Calculated properties

Within r²SCAN, a Co-on-Al substitution ($\mathrm{Co_{Al}}$) (next to 6 Al and 8 Ru) in Al$_{3}$Ru$_{2}$ (I4/mmm) (1 in 15) is found to have a density of states within about 0.4 eV of the Fermi level of 0.285 states/eV per atom, a spin polarisation near the Fermi level of -0.14 %, a net spin moment of the cell of 2.746 μB and a largest spin moment on one atom of 2.275 μB.

The neutral Ru vacancy ($\mathrm{V_{Ru}}$) (next to 1 Ni, 5 Ru and 7 Ta) in NiRu$_{6}$Ta$_{5}$ (Immm) (24-atom cell) was studied in HSE06, where its density of states within about 0.4 eV of the Fermi level equals 0.313 states/eV per atom.

Nb substituting for V in VRuPtNi (Pmmm) (1 in 8) was studied in r2SCAN+SOC, where its density of states within about 0.4 eV of the Fermi level equals 0.870 states/eV per atom.

Within SOGGA, a neutral C interstitial in Rh4PtGa5 (P4/mmm) (40-atom cell) is found to have a density of states within about 0.4 eV of the Fermi level of 0.349 states/eV per atom.

Co$_{3}$Sc$_{2}$Zr (P$\bar{3}$m1) was studied in GGA-PBEsol, where its density of states within about 0.4 eV of the Fermi level equals 0.605 states/eV per atom, its spin polarisation near the Fermi level equals 14.73 % and its largest spin moment on one atom equals 0.632 μB.

Within MS-PBEl, a Ta-on-Sr substitution ($\mathrm{Ta_{Sr}}$) (17-fold site) in Sr$_{3}$Zn$_{11}$ (Immm) (16.7% Ta) is found to have a density of states within about 0.4 eV of the Fermi level of 0.376 states/eV per atom.

Within LDA, La substituting for Ba in Ba2Cu6P3 (P-62m) (1 in 6) is found to have a density of states within about 0.4 eV of the Fermi level of 0.266 states/eV per atom.

Within r2SCAN+rVV10, a C-on-N substitution ($\mathrm{C_{N}}$) (site 4 of 4) in N$_{7}$Ti$_{4}$Zr$_{3}$ (R$\bar{3}$m) (14.3% C) is found to have a density of states within about 0.4 eV of the Fermi level of 0.354 states/eV per atom.

Within r²SCAN, a Pt-on-Pd substitution ($\mathrm{Pt_{Pd}}$) (next to 6 Au and 6 Pd) in Au$_{6}$Pd$_{5}$ (C2/m) (1 in 15) is found to have a density of states within about 0.4 eV of the Fermi level of 0.687 states/eV per atom.

NiSiTa (Pnma) was studied in r2SCAN-L, where its density of states within about 0.4 eV of the Fermi level equals 0.561 states/eV per atom.

Within GGA-PBEsol, a neutral Pb-on-Zr antisite ($\mathrm{Pb_{Zr}}$) (5-fold site) in Pb$_{3}$Zr$_{5}$ (P6$_{3}$/mcm) (32-atom cell) is found to have a density of states within about 0.4 eV of the Fermi level of 0.742 states/eV per atom.

Within HSE12s, a F-on-O substitution ($\mathrm{F_{O}}$) in NOZr$_{6}$ (P$\bar{3}$1c) (1 in 4) is found to have a density of states within about 0.4 eV of the Fermi level of 0.477 states/eV per atom.